First-principles data

At the DFT (PBE) level, ordered Sc₀.₆Al₀.₄N in R3̄m (+2% isotropic strain within the (112̄0) plane) shows a cell length c of 38.42 Å, a mass density of 4.042 g/cm3, an avg. NN distance r_NN of 2.175 Å, a min. Sc–1NN distance of 2.236 Å, a d_max from Sc to its first coordination shell of 2.253 Å and a lattice strain Δd/d_0 of the (112̄0) planes of -0.888 %.

At the DFT (PBEsol) level, Ba₂TiTaO₆ in P4/mmm (-2.4% isotropic strain within the (100) plane) shows a cell length c of 7.899 Å, a mass density of 7.805 g/cm3, an avg. NN distance r_NN of 2.137 Å, a min. O–1NN distance of 1.970 Å, a d_max from O to its first coordination shell of 2.049 Å and a lattice strain Δd/d_0 of the (100) planes of 1.480 %.

According to DFT (PBE), AgLiClBr in P3m1 (+1% isotropic strain within the (101̄0) plane) has a cell length c of 7.042 Å, a mass density of 3.592 g/cm3, an avg. NN distance r_NN of 2.533 Å, a min. Li–1NN distance of 2.480 Å, a d_max from Li to its first coordination shell of 2.595 Å and a lattice strain Δd/d_0 of the (101̄0) planes of -1.331 %.

According to r2SCAN meta-GGA, LiBiTiSnO₆ in R3 (uniaxially strained by +0.75% along [112̄0]) has a cell length c of 27.69 Å, a mass density of 6.614 g/cm3, an avg. NN distance r_NN of 2.001 Å, a min. Li–1NN distance of 2.096 Å, a d_max from Li to its first coordination shell of 2.542 Å and a mean lateral strain ε_lat of -0.112 %.